intermetallic Mg4CuAu (I422)
functional: r2SCAN meta-GGA
N(EF) with SOC: 0.34 per eV per atom

intermetallic In3Ga2Sn3 (P-1)
functional: r2SCAN meta-GGA
N(EF) with SOC: 0.42 per eV per atom

intermetallic Na8AuHg2 (C2/m)
functional: r2SCAN meta-GGA
N(EF) with SOC: 0.36 per eV per atom

barium gold tin germanide Ba2Au3SnGe4 (P-4m2)
functional: r2SCAN meta-GGA
N(EF) with SOC: 0.32 per eV per atom

actinium copper americium oxide Ac3Cu2AmO8 (P4mm)
functional: r2SCAN meta-GGA
N(EF) with SOC: 0.26 per eV per atom

AuSbTe (P3m1)
functional: r2SCAN+rVV10
N(EF) with SOC: 0.38 per eV per atom

intermetallic Ti3Cu4Sn2 (P-62m)
functional: r2SCAN meta-GGA
N(EF) with SOC: 0.59 per eV per atom

Sr2MnNpS6 (P21/c)
functional: r2SCAN meta-GGA
N(EF) with SOC: 0.04 per eV per atom

intermetallic TaOs3Be8 (P3m1)
functional: r2SCAN meta-GGA
N(EF) with SOC: 0.22 per eV per atom
cohesive energy with SOC: 5.51 eV/atom

intermetallic Ca2RuSn3 (P63/mmc)
functional: r2SCAN meta-GGA
N(EF) with SOC: 0.13 per eV per atom

strontium iridium aluminum silicide Sr2Ir2AlSi (P4mm)
functional: r2SCAN meta-GGA
N(EF) with SOC: 0.46 per eV per atom

magnesium manganese antimonide MgMnSb (Pnma)
functional: r2SCAN meta-GGA
N(EF) with SOC: 0.46 per eV per atom

intermetallic ScAu3Al (C2/m)
functional: r2SCAN meta-GGA
N(EF) with SOC: 0.23 per eV per atom

yttrium scandium antimonide Y3Sc2Sb3 (P63/mcm)
functional: r2SCAN+rVV10
N(EF) with SOC: 0.59 per eV per atom

intermetallic VIrPd2 (Ama2)
functional: r2SCAN meta-GGA
N(EF) with SOC: 0.88 per eV per atom

intermetallic Ba2Pt3Ga5 (Ibam)
functional: r2SCAN meta-GGA
N(EF) with SOC: 0.38 per eV per atom

Al3Ir2NiTiZr2 (Amm2)
functional: r2SCAN meta-GGA
N(EF) with SOC: 0.30 per eV per atom
cohesive energy with SOC: 5.74 eV/atom

intermetallic Ti2CrIr5 (Pbam)
functional: r2SCAN meta-GGA
N(EF) with SOC: 0.63 per eV per atom
cohesive energy with SOC: 6.29 eV/atom

calcium bismuth antimonide Ca8BiSb5 (I-4)
functional: r2SCAN+rVV10
N(EF) with SOC: 0.49 per eV per atom

Mg3HfZr3 (P63/m)
functional: r2SCAN meta-GGA
N(EF) with SOC: 0.76 per eV per atom
cohesive energy with SOC: 3.96 eV/atom

intermetallic Ta2VSn (Ama2)
functional: r2SCAN meta-GGA
N(EF) with SOC: 0.95 per eV per atom

cerium tungsten molybdenum nitride Ce2WMoN6 (P21/c)
functional: r2SCAN meta-GGA
N(EF) with SOC: 0.60 per eV per atom

intermetallic TiPdPtIn (F-43m)
functional: r2SCAN meta-GGA
N(EF) with SOC: 0.75 per eV per atom

nickel tin sulfide NiSnS (Pca21)
functional: r2SCAN meta-GGA
N(EF) with SOC: 0.10 per eV per atom